{"formula": "H₂S on GaN(0001) terminated by a 3:1 mix of OH and H₂O on the top Ga atoms", "case": "not dissociated, surface concentration 0.95E14 cm-2", "xc": "r²SCAN+rVV10", "remark": "the slab has an unscreened polarization field; the surface is metastable, as it has a lower form", "shortest hydrogen bond (S-H···O, from the adsorbate's H to the acceptor) [Å]": 2.04, "largest change in S-H bond length on adsorption [Å]": 0.013}
{"formula": "(3-aminopropyl)triethoxysilane adsorbed on β-Si3N4(0001) with 6.0 F and 6.0 NH per nm²", "case": "not dissociated, surface concentration 0.67E14 cm-2", "xc": "r²SCAN+rVV10", "shortest hydrogen bond (N-H···N, from the surface's H to the acceptor) [Å]": 2.32, "largest change in Si-O bond length on adsorption [Å]": 0.012}
{"formula": "F₂ on rutile-phase SnO₂(110) bearing 4.7 singly coordinated OH and 4.7 bridging OH per nm²", "case": "not dissociated, surface concentration 0.78E14 cm-2", "xc": "r²SCAN+rVV10", "remark": "at best metastable, as a reacted form is lower in r2SCAN+rVV10", "shortest hydrogen bond (O-H···F, from the surface's H to the acceptor) [Å]": 2.04, "largest change in F-F bond length on adsorption [Å]": 0.098}
{"formula": "HBr on an isolated monolayer of WSe₂", "case": "not dissociated, surface concentration 0.66E14 cm-2", "xc": "r²SCAN+rVV10", "shortest hydrogen bond (Br-H···Se, from the adsorbate's H to the acceptor) [Å]": 2.54, "largest change in Br-H bond length on adsorption [Å]": 0.012}
{"formula": "SiCl₄ on am-SiO₂ with a surface OH concentration of 4.1×10¹⁴ cm⁻²", "case": "not dissociated, surface concentration 0.69E14 cm-2", "xc": "r²SCAN+rVV10", "remark": "one small patch, and a learned potential made the glass; the surface is metastable, as it has a lower form", "shortest hydrogen bond (O-H···Cl, from the surface's H to the acceptor) [Å]": 2.49, "largest change in Si-Cl bond length on adsorption [Å]": 0.021}
{"formula": "MeOH adsorbed on Si0.5Ge0.5(100)-(2×1), with one Cl on each dimer atom", "case": "not dissociated, surface concentration 0.82E14 cm-2", "xc": "r²SCAN+rVV10", "remark": "one random arrangement of the alloy", "shortest hydrogen bond (O-H···Cl, from the adsorbate's H to the acceptor) [Å]": 2.37, "largest change in C-O bond length on adsorption [Å]": 0.013, "largest change in C-H bond length on adsorption [Å]": -0.010, "largest change in O-H bond length on adsorption [Å]": 0.005}
{"formula": "HF adsorbed on Cu(100), with half a layer of Cl in fourfold hollows (c(2×2))", "case": "not dissociated, surface concentration 0.99E14 cm-2", "xc": "r²SCAN+rVV10", "shortest hydrogen bond (F-H···Cl, from the adsorbate's H to the acceptor) [Å]": 2.31, "largest change in F-H bond length on adsorption [Å]": 0.007}
{"formula": "aniline adsorbed on 4H-SiC(0001), with one OH on each top Si atom", "case": "not dissociated, surface concentration 1.02E14 cm-2", "xc": "r²SCAN+rVV10", "remark": "an idealized termination", "shortest hydrogen bond (O-H···N, from the surface's H to the acceptor) [Å]": 1.81, "largest change in C-N bond length on adsorption [Å]": 0.010}
{"formula": "BuPO3H2 adsorbed on Si(100)-(2×1), with one OH and one H on each dimer, and every OH on the same side of the row", "case": "not dissociated, surface concentration 0.42E14 cm-2", "xc": "r²SCAN+rVV10", "shortest hydrogen bond (O-H···O, from the surface's H to the acceptor) [Å]": 1.56, "largest change in P-O bond length on adsorption [Å]": -0.037, "largest change in O-H bond length on adsorption [Å]": 0.033}
{"formula": "HCl adsorbed on zinc-blende ZnS(110), with one H2S for each top Zn, a third of them split into SH and H", "case": "coverage 0.82 per nm², intact", "xc": "r²SCAN+rVV10", "remark": "the surface is metastable, as it has a lower form; at best metastable, as a reacted form is lower in r2SCAN+rVV10", "shortest hydrogen bond (Cl-H···S, from the adsorbate's H to the acceptor) [Å]": 1.96, "largest change in Cl-H bond length on adsorption [Å]": 0.097}
{"formula": "Zr(NMe2)4 adsorbed on TiN(111), with a full layer of NH in the places of the next N", "case": "coverage 0.68 per nm², intact", "xc": "r²SCAN+rVV10", "remark": "an idealized termination", "shortest hydrogen bond (N-H···N, from the surface's H to the acceptor) [Å]": 2.40, "largest change in Zr-N bond length on adsorption [Å]": 0.013}
{"formula": "phenol adsorbed on hydroxylated anatase TiO2(001), with 4.7 terminal OH per nm²", "case": "not dissociated, surface concentration 0.78E14 cm-2", "xc": "r²SCAN+rVV10", "remark": "the real surface's reconstruction is left out", "shortest hydrogen bond (O-H···O, from the surface's H to the acceptor) [Å]": 1.69, "largest change in O-H bond length on adsorption [Å]": 0.021, "largest change in C-O bond length on adsorption [Å]": 0.012}
{"formula": "hexafluoroacetylacetone (enol) adsorbed on hydroxylated wurtzite ZnO(10-10), with 3.0 terminal OH, 3.0 bridging OH and 3.0 H2O per nm²", "case": "not dissociated, surface concentration 0.75E14 cm-2", "xc": "r²SCAN+rVV10", "remark": "at best metastable, as a reacted form is lower in r2SCAN+rVV10", "shortest hydrogen bond (O-H···O, from the surface's H to the acceptor) [Å]": 2.25}
{"formula": "CH₃Cl adsorbed on hydroxylated α-Al₂O₃(0001) with 15.3 × 10¹⁴ bridging OH per cm²", "case": "not dissociated, surface concentration 0.73E14 cm-2", "xc": "r²SCAN+rVV10", "shortest hydrogen bond (O-H···Cl, from the surface's H to the acceptor) [Å]": 2.40, "largest change in C-Cl bond length on adsorption [Å]": 0.013, "largest change in C-H bond length on adsorption [Å]": 0.003}
{"formula": "H₂O on an unsupported h-BN monolayer", "case": "not dissociated, surface concentration 0.74E14 cm-2", "xc": "r²SCAN+rVV10", "shortest hydrogen bond (O-H···N, from the adsorbate's H to the acceptor) [Å]": 2.27, "largest change in O-H bond length on adsorption [Å]": 0.004}
{"formula": "H₂O adsorption on SH- and H-covered Ge(100)-2×1, one SH and one H per dimer, all SH on the same side of the row", "case": "not dissociated, surface concentration 0.78E14 cm-2", "xc": "r²SCAN+rVV10", "shortest hydrogen bond (S-H···O, from the surface's H to the acceptor) [Å]": 2.01, "largest change in O-H bond length on adsorption [Å]": 0.017}